First-principles data

crystal & system & theory & remark & result \\
\hline
gaseous InFCl⁺ & singlet, cation of: chlorofluoroindium & ωB97X-D3(BJ) & - & Hirshfeld charge on the In atom 1.20 e; Hirshfeld charge on the F atom -0.22 e; Hirshfeld charge on the Cl atom 0.02 e \\
Mg-for-Si substitution at the Σ11 (113)[1-10] symmetric tilt grain boundary in cubic fluorite-type CoSi2 & 0.94 nm² per solute atom & DFT-PBEsol & not checked against measurements & segregation energy from a substitutional site in bulk CoSi2 (negative if bound) (most stable site) -1.10 eV \\
wurtzite-type GaN & fully relaxed cell & DFT-HSE06 & - & lattice constant a 3.185 Å; lattice constant c 5.178 Å \\
Er-doped rocksalt AlN with 4.17% of the cation sites substituted & fully relaxed Al46Er2N48 supercell, one special quasi-random structure & r2SCAN+rVV10 & this method missed its lab check & energy relative to the wurtzite phase 328.7 meV per formula unit \\
the gas-phase dissociative electron attachment e⁻ + PhSH → C6H5S (SMILES [S]c1ccccc1) + H⁻ & parent molecule: benzenethiol & CCSD(T)//ωB97X-D3(BJ) & not checked against measurements & thermochemical threshold energy at 0 K 2.69 eV \\
CdTe & Zn_Cd defect, neutral defects at 1e20 cm⁻³ & r2SCAN + T-matrix and Boltzmann transport & this method missed its lab check; a lower structure may have been missed; this charge state may not be the stable one & lattice thermal conductivity at 200 K 8.82 W/(m K); lattice thermal conductivity at 400 K 3.96 W/(m K); lattice thermal conductivity at 600 K 2.36 W/(m K) \\
perovskite CaTiO3 with 2 Ta substituting for Ti and 1 Ca vacancy per 8 formula units & lowest-energy configuration found, zero stress, space group P1, pseudocubic axes with a ≤ b ≤ c & DFT (LDA) & not checked against measurements; the cell is polar, so this may be a frozen ferroelectric's response; includes local shifts around the defects & ionic polarization from formal charges 12.7 μC/cm² \\
reaction CF3CH2OH(g) + e⁻ → CF3CHOH⁻(g, rearranged) + H(g) & parent molecule: 2,2,2-trifluoroethanol & CCSD(T)//ωB97X-D3(BJ) & not checked against measurements & thermochemical threshold energy at 0 K 1.70 eV \\